Calculated properties

r²SCAN predicts that FeV2Ti8 (C2/m, #12) has a rigidity modulus of 44.9 GPa, a modulus of elasticity of 118 GPa, a Poisson ratio (ν) of 0.31, a density of 4.99 g/cm^3, a bulk modulus of 106 GPa and a universal anisotropy index A^U of 0.42. r²SCAN predicts that Dy6SbO12 (R-3, #148) (remark: 4f levels left out) has a M_tot (excl. 4f) of 1 μB per formula unit, a magnetic polarization J with 4f moments omitted of 0.045 T and a percentage spin polarisation at EF without 4f moments of -100. HSE gives Ca3NbN3 (Cmcm) a calculated bandgap of 1.20 eV. r²SCAN predicts that AgNi4Zr (F-43m, #216) has a PDOS(EF) of zirconium 4d orbitals per eV per atom of Zr of 0.26, a PDOS(EF) of nickel 3d orbitals per eV per atom of Ni of 0.75 and a PDOS(EF) of silver 4d orbitals per eV per atom of Ag of 0.029. r2SCAN+rVV10 gives Cs2LiCmAt6 (Fm-3m, #225) a nearest-neighbour bond length d(Li–At) of 3.00 Å, a Cm–At nearest-neighbor distance of 3.13 Å and a nearest-neighbour bond length d(Cs–At) of 4.34 Å. r2SCAN shifted to the HSE06 gap gives Ti6Bi7LaO24 (P1, #1) a refractive index n at 43° from [010] (λ = 589 nm) of 2.40, a refractive index n for 589 nm light polarised at 34° to the c axis of 2.41 and a refractive index at 589 nm for light polarized at 5° to a of 2.46. r²SCAN gives HfNp2Na3S6 (C2/m, #12) a ⟨q_Bader⟩(Na) of 0.86 e, a ⟨q_Bader⟩(Np) of 1.79 e, a ⟨q_Bader⟩(Hf) of 2.13 e and a ⟨q_Bader⟩(S) of -1.38 e. r²SCAN gives YMnAl11 (C2/m) a stiffness coefficient c11 of 159 GPa, a stiffness coefficient c12 of 45.8 GPa, a stiffness coefficient c13 of 55.5 GPa, a stiffness coefficient c22 of 156 GPa, a stiffness coefficient c23 of 67.3 GPa and a stiffness coefficient c33 of 128 GPa. HSE gives Tl2ZrP2O8 (P-3, #147) a calculated Eg (direct) of 5.30 eV, a calculated band-gap energy (incl. SOC) of 5.08 eV and a calculated smallest direct gap including spin–orbit coupling (SOC) of 5.12 eV. r²SCAN predicts that W2Ta4Ti3 (P-1, #2) has a N(EF) including spin-orbit coupling of 1.11 per eV per atom and an atomization energy per atom with SOC of 6.58 eV atom⁻¹. r2SCAN+U gives SrZnCr(PO4)2 (P-1) a Sr-site Vzz of -7.02 ×10²¹ V/m², a (Vxx − Vyy)/Vzz at the Sr site of 0.81, an absolute value of eQV_zz/h at the strontium nucleus of 51.7 MHz, a highest NQR transition frequency for Sr of 8.14 MHz, a Zn-site Vzz of -6.51 ×10²¹ V/m² and a (Vxx − Vyy)/Vzz at the Zn site of 0.28. r²SCAN predicts that RhHfGe2 (Pbam, #55) has a formation energy of -0.65 eV atom⁻¹. r2SCAN+rVV10 predicts that TcHg2Br8 (C2/m, #12) has a ⟨V_Bader⟩(Hg) of 21.4 Å^3, a ⟨V_Bader⟩(Tc) of 13.8 Å^3 and a ⟨V_Bader⟩(Br) of 34.4 Å^3. r²SCAN predicts that the 119Sn Mössbauer spectrum of CoSn (Pnma) has a Sn IS vs. CaSnO3 or SnO2 of 1.80 mm/s, a QS(Sn) of 0.83 mm/s, a Sn-site Vzz of -9.56 ×10²¹ V/m² and a (Vxx − Vyy)/Vzz at the Sn site of 0.51. r²SCAN gives Zn2Ni2Sc (C2/m, #12) a Drude plasma frequency of 4.15 eV, a Fermi velocity vF (rms) of 4.10 ×10⁵ m/s, a product of resistivity and mean free path of 12.9 ×10⁻¹⁶ Ω m², a ħω_p,min of 3.87 eV, a maximum Drude plasma frequency of 4.45 eV and a figure of merit ρλ along the optimal transport axis of 11.5 ×10⁻¹⁶ Ω m². HSE gives C12H40As2Mn3N8S8 (P-1) a calculated Eg (direct) of 2.52 eV. r²SCAN gives Al2Ag10Ca (Fmmm, #69) a ⟨V_Bader⟩(Ca) of 14.7 Å^3, a ⟨V_Bader⟩(Ag) of 20.1 Å^3 and a ⟨V_Bader⟩(Al) of 11.8 Å^3. r2SCAN shifted to the HSE06 gap gives CuNa4PoO6 (C2/c, #15) a calculated offset of the absorption onset above the band gap of 0.69 eV, a direct absorption onset at α = 10 μm⁻¹ of 3.74 eV, a direct optical absorption coefficient α at λ = 589 nm of 0.00 per μm and an ideal solar conversion efficiency of a 0.5 micron thick PV cell without phonon-assisted absorption of 4.9 %. r²SCAN predicts that Ga4Nb2Y (I4/mmm, #139) has a nearest-neighbour Ga–Ga distance of 2.62 Å, a nearest-neighbour Nb–Nb distance of 2.78 Å and a nearest-neighbour bond length d(Y–Ga) of 2.90 Å. r²SCAN gives Zn2SrP2 (I4/mmm, #139) a mean atomic volume of 20.0 Å³ per atom. r²SCAN gives ZnAg14Sb (Amm2, #38) a Drude plasma frequency of 5.21 eV, a Fermi velocity vF (rms) of 8.65 ×10⁵ m/s, a product of resistivity and mean free path of 17.2 ×10⁻¹⁶ Ω m², a ħω_p,min of 4.55 eV, a maximum Drude plasma frequency of 5.70 eV and a figure of merit ρλ along the optimal transport axis of 15.3 ×10⁻¹⁶ Ω m². r2SCAN+rVV10 predicts that Ti2PtTe6 (P-31m, #162) has a ⟨q_Bader⟩(Pt) of -0.37 e, a ⟨q_Bader⟩(Ti) of 1.50 e and a ⟨q_Bader⟩(Te) of -0.44 e. r2SCAN+rVV10 gives YTeSe (Immm) a PDOS(EF) of yttrium 4d orbitals per eV per atom of Y of 0.055, a PDOS(EF) of tellurium 5s orbitals per eV per atom of Te of 0.021, a PDOS(EF) of tellurium 5p orbitals per eV per atom of Te of 0.33 and a PDOS(EF) of selenium 4p orbitals per eV per atom of Se of 0.088. r²SCAN gives Au3Pd4Zr2 (C2/m, #12) a N(EF) including spin-orbit coupling of 0.42 per eV per atom.